Calculated properties

1. NiSnPoO (space group P4/nmm): r²SCAN+rVV10 nearest-neighbour Sn–O distance 2.18 Å, nearest-neighbour Ni–Po distance 2.53 Å
2. Tl2CaFeF6 (space group I4/mmm): r²SCAN+U nearest-neighbour Fe–F distance 2.01 Å, nearest-neighbour Ca–F distance 2.23 Å, nearest-neighbour Tl–F distance 3.04 Å
3. C32H18F20O6U (space group P-1): r²SCAN+rVV10 nearest-neighbour H–C distance 1.09 Å, nearest-neighbour C–O distance 1.31 Å, nearest-neighbour C–F distance 1.33 Å, nearest-neighbour U–O distance 1.99 Å
4. C14H14Cl2Sn (space group C2/c): r²SCAN+rVV10 nearest-neighbour C–H distance 1.08 Å, smallest carbon–carbon separation d_min 1.39 Å, nearest-neighbour Sn–C distance 2.17 Å, nearest-neighbour Sn–Cl distance 2.40 Å
5. La3Pt2Ga4 (space group C2/m): r2SCAN nearest-neighbour Pt–Ga distance 2.52 Å, nearest-neighbour La–Pt distance 3.11 Å, nearest-neighbour La–Ga distance 3.21 Å
6. ordered AgGa1.5Al1.5 (space group C2/m): r2SCAN nearest-neighbour Ag–Al distance 2.61 Å, smallest gallium–gallium separation d_min 2.63 Å, smallest aluminum–aluminum separation d_min 2.64 Å
7. Sr2DyCu2GaO7 (space group Ima2): r²SCAN+U nearest-neighbour Ga–O distance 1.83 Å, nearest-neighbour Cu–O distance 1.93 Å, nearest-neighbour Dy–O distance 2.35 Å, nearest-neighbour Sr–O distance 2.46 Å
8. C10H14O2 (space group Cc): r²SCAN+rVV10 nearest-neighbour C–H distance 1.09 Å, nearest-neighbour C–O distance 1.21 Å
9. ScZrCoSi2 (space group C2/m): r2SCAN nearest-neighbour Co–Si distance 2.25 Å, nearest-neighbour Sc–Si distance 2.70 Å, nearest-neighbour Zr–Si distance 2.74 Å
10. Ba3Pt8Au (space group R3m): r2SCAN smallest platinum–platinum separation d_min 2.72 Å, nearest-neighbour Pt–Au distance 3.11 Å, nearest-neighbour Ba–Pt distance 3.13 Å
11. Fe4GaSb12 (space group Im-3): r2SCAN nearest-neighbour Fe–Sb distance 2.58 Å, nearest-neighbour Ga–Sb distance 3.43 Å
12. Mg4CdS5 (space group I-4m2): r2SCAN nearest-neighbour Mg–S distance 2.45 Å, nearest-neighbour Cd–S distance 2.54 Å